Simulation summary

compound  case  functional  remark  initial-state In 1s binding-energy shift (relative to its element's mean in the defect-free film) [eV]  initial-state In 1s binding-energy shift (relative to the same atom without the defect) [eV]
amorphous indium gallium zinc oxide with an atomic ratio of In:Ga:Zn = 2:3:1  In atom (bonded to 5 O; 2.74 Å from the defect) at interstitial H (charge +1; as a hydroxyl; nearest metals Ga at 2.6 Å, Zn at 2.6 Å, In at 2.7 Å, In at 2.7 Å and In at 2.7 Å)  r²SCAN  not checked against measurements; a learned potential made the glass; the structure isn't a minimum in HSE06; includes a lasting rearrangement of the glass; without the cell's charged background, about 0.2 eV higher per unit of positive charge; with the core hole its sign may differ  -0.02  -0.15
In-Ga-O in the amorphous phase (In:Ga at. ratio 2:1)  In atom (bonded to 5 O; to 6 O without the defect; 2.60 Å from the defect) at interstitial H (charge -1; as H on metal; nearest metals Ga at 1.6 Å, In at 2.1 Å, In at 2.6 Å, In at 3.2 Å and In at 3.5 Å)  r²SCAN  not checked against measurements; a learned potential made the glass; usually not the lowest form at this charge; without the cell's charged background, about 0.2 eV higher per unit of positive charge; with the core hole its sign may differ  0.09  0.16
amorphous In-Zn oxide (In:Zn = 1:5)  In atom (bonded to 6 O; 3.25 Å from the defect) at interstitial H (charge -1; as H on metal; nearest metals Zn at 1.7 Å, Zn at 1.7 Å, Zn at 2.6 Å, In at 2.6 Å and In at 3.3 Å)  r²SCAN  not checked against measurements; a learned potential made the glass; usually not the lowest form at this charge; without the cell's charged background, about 0.2 eV higher per unit of positive charge; with the core hole its sign may differ  -0.64  0.12
In-Zn-O in the amorphous phase (In:Zn at. ratio 5:1)  In atom (bonded to 5 O and 1 H; to 6 O without the defect; 1.90 Å from the defect) at an O vacancy holding two H (charge 0; as two H on metals; the missing O was bonded to 2 In and 1 Zn; nearest metals Zn at 2.0 Å, In at 2.2 Å, In at 2.5 Å, Zn at 2.7 Å and In at 3.5 Å)  r²SCAN  not checked against measurements; a learned potential made the glass; includes a lasting rearrangement of the glass; with the core hole its sign may differ  0.26  0.19
amorphous In-Ga oxide (In:Ga = 1:2)  In atom (bonded to 5 O; 3.97 Å from the defect) at interstitial H (charge +1; as a hydroxyl; nearest metals Ga at 2.6 Å, Ga at 2.6 Å, Ga at 2.7 Å, Ga at 3.1 Å and In at 3.3 Å)  r²SCAN  not checked against measurements; a learned potential made the glass; includes a lasting rearrangement of the glass; without the cell's charged background, about 0.2 eV higher per unit of positive charge; with the core hole its sign may differ  0.27  0.13
melt-quenched amorphous InGaZnO4 (quench rate 3 K/ps)  In atom (with a share of the trapped electrons; neighbours O at 2.27, 2.31 and 2.37 Å; nearest metal Zn at 3.00 Å; 2.82 Å from the defect) at interstitial H (charge -1; as a hydroxyl; nearest metals Ga at 2.3 Å, Zn at 2.4 Å, Zn at 2.5 Å, Zn at 2.6 Å and In at 2.6 Å)  r²SCAN  not checked against measurements; a learned potential made the glass; it may ionize in a larger cell; metals trap two of the electrons, and in HSE06 such forms are almost never as stable as charge +1; without the cell's charged background, about 0.2 eV higher per unit of positive charge; with the core hole its sign may differ  0.27  -0.06
In-Ga-O in the amorphous phase (In:Ga at. ratio 1:1)  In atom (bonded to 6 O; 3.92 Å from the defect) at interstitial H (charge -1; as H on metal; nearest metals Ga at 1.5 Å, Ga at 1.7 Å, Ga at 2.9 Å, In at 3.0 Å and In at 3.3 Å)  r²SCAN  not checked against measurements; a learned potential made the glass; usually not the lowest form at this charge; without the cell's charged background, about 0.2 eV higher per unit of positive charge; with the core hole its sign may differ  -0.56  0.05
amorphous In-Zn oxide (In:Zn = 1:1)  In atom (bonded to 6 O; 3.09 Å from the defect) at interstitial H (charge +1; as a hydroxyl; nearest metals In at 2.6 Å, In at 2.7 Å, In at 2.7 Å, In at 2.8 Å and In at 2.9 Å)  r²SCAN  not checked against measurements; a learned potential made the glass; without the cell's charged background, about 0.2 eV higher per unit of positive charge; with the core hole its sign may differ  -0.20  0.03
amorphous In2O3  In atom (bonded to 6 O; to 5 O without the defect; 2.82 Å from the defect) at interstitial H (charge +1; as a hydroxyl; nearest metals In at 2.6 Å, In at 2.6 Å, In at 2.6 Å, In at 2.7 Å and In at 2.8 Å)  r²SCAN  not checked against measurements; a learned potential made the glass; without the cell's charged background, about 0.2 eV higher per unit of positive charge; with the core hole its sign may differ  -0.46  -0.23
amorphous In-Ga oxide (In:Ga = 3:1)  In atom (bonded to 6 O; 3.56 Å from the defect) at interstitial H (charge -1; as H on metal; nearest metals In at 1.8 Å, In at 2.3 Å, Ga at 2.4 Å, Ga at 2.6 Å and Ga at 2.9 Å)  r²SCAN  not checked against measurements; a learned potential made the glass; it may ionize in a larger cell; usually not the lowest form at this charge; without the cell's charged background, about 0.2 eV higher per unit of positive charge; with the core hole its sign may differ  -0.37  -0.09
amorphous In-Ga-Zn oxide (In:Ga:Zn = 2:1:3)  In atom (neighbours O at 2.10, 2.10, 2.11, 2.14 and 2.28 Å; nearest metal In at 3.11 Å; 2.84 Å from the defect) at an O vacancy (charge +2; the missing O was bonded to 2 In and 1 Zn; nearest metals Zn at 2.3 Å, In at 2.3 Å, In at 2.8 Å, In at 3.1 Å and In at 3.2 Å)  r²SCAN  not checked against measurements; a learned potential made the glass; without the cell's charged background, about 0.2 eV higher per unit of positive charge; with the core hole its sign may differ  0.38  0.27
amorphous indium gallium zinc oxide with an atomic ratio of In:Ga:Zn = 5:1:3  In atom (bonded to 5 O; 3.53 Å from the defect) at an O vacancy (charge +2; the missing O was bonded to 3 In and 1 Zn; nearest metals Zn at 2.2 Å, In at 2.4 Å, In at 2.5 Å, In at 2.6 Å and In at 3.0 Å)  r²SCAN  not checked against measurements; a learned potential made the glass; without the cell's charged background, about 0.2 eV higher per unit of positive charge; with the core hole its sign may differ  0.23  0.37